DFT results

Crystal; Space group; Case; Method; Remark; Electron work function [eV]; experiment
Ge3 Nb1 Ti4; I4/mcm, no. 140; (101) facet, 4.5 Å thick film; DFT (PBEsol); -; 3.96; -
Se2 V1; -; I incorporated on the Se sublattice (I_Se) in a sheet, on 1 of 24 sublattice sites; EV93; doubtful; 4.59; -
Cu1 Ga4 Y5; P4/mmm, no. 123; (110) facet, 4.9 Å thick film; DFT (PBEsol); -; 3.20; -
tetragonal Fe2B; -; (101) facet, 4.8 Å thick film; DFT (PBEsol); -; 4.44; Fe2B (I4/mcm): work function 3.3 eV
Mn1 P1 Se4; C2/m, no. 12; atomically thin sheet, 1L; HSE12s; doubtful; 5.50; -
VMnAl2; F-43m; (110) surface, 8.3 Å film; DFT (PBEsol); doubtful; 4.64; -
Ag3 Cu1; R-3m, no. 166; (11-20) facet, 7.0 Å thick film; MS-B86bl; -; 4.03; -
ordered Hf0.75Ti0.25Te2; -; atomically thin sheet; DFT-LDA; doubtful; 5.13; -
ordered Ba0.5Sr0.5F; R-3m, no. 166; (11-20) facet, 11.0 Å thick film; hybrid DFT (HSE06); -; 2.15; -
rock salt ScSe; Fm-3m, no. 225; (110) facet, 3.8 Å thick film; hybrid DFT (HSE06); -; 3.08; -
Ba1 Ca4 Sr8; I4/m, no. 87; (100) facet, 22.1 Å thick film; DFT (PBEsol); -; 2.59; -
Au3 Mg2 Sn1 Sr3; Amm2, no. 38; (110) facet, 8.2 Å thick film; DFT (PBEsol); -; 3.00; -